{"compound": "LaO2", "space_group": "Amm2", "system": "(010) surface, 3.7 Å film", "method": "TM", "ionization potential [eV]": 3.7}
{"compound": "CaOBr", "space_group": "C2/m", "system": "sheet, 1 layer", "method": "r²SCAN", "electron affinity [eV]": 4.2}
{"compound": "CoGa₅", "space_group": "I4/mcm, no. 140", "system": "neutral Ga vacancy defect (9-fold site), Co-rich environment, 24 atoms per supercell", "method": "r²SCAN", "formation energy [eV]": 0.4}
{"compound": "Ti₂Ru₃Ni₂Al₃", "space_group": "P4mm, no. 99", "method": "PBEsol+DMFT", "largest lasting moment of a d shell in the paramagnet [μB]": 0.078, "largest instantaneous moment of a d shell [μB]": 1.575, "mass enhancement of the quasiparticles": 1.153}
{"compound": "GeSb₂Te₄", "space_group": "Pbam, no. 55", "system": "neutral Sb-on-Ge antisite defect, 28-atom supercell", "method": "HSE", "computed widest gap near the Fermi level [eV]": 0.262, "computed gap between filled and empty levels [eV]": 0.000}
{"compound": "Cs₂InCl₅", "space_group": "P4/mmm, no. 123", "system": "Se substituting for Cl (6-fold site), substitution level 1/20", "method": "r²SCAN", "lattice constant a [Å]": 7.496, "lattice constant c [Å]": 5.223, "mean distance from the doped site to its 2 nearest neighbours [Å]": 2.669, "change in volume per atom [%]": 1.558}
{"compound": "Rh4CoAl5", "space_group": "P4/mmm", "system": "(110) surface, 8.3 Å film", "method": "GGA-PBEsol", "surface energy [J/m²]": 2.2}
{"compound": "(001) FeTi₂O₅ surface", "space_group": "Cmcm, no. 63", "system": "5.0-Å-thick slab", "method": "HLE16", "ionization potential [eV]": 5.9}